When InBNAs in R3m is calculated with PET-OMat-S (machine-learned potential), the energy of formation is -0.06 eV/atom.